Calculated properties

With r²SCAN, we obtain for calcium cobalt oxide (Ca2CoO3) (Immm) a maximum local spin moment of 0.996 μB.
With SOGGA, we obtain for neutral v_Pt in Ca-Pt-Al compound Ca2PtAl3 (P63/mmc) (36-atom cell) a density of states within about 0.4 eV of the Fermi energy of 0.417 states/eV per atom.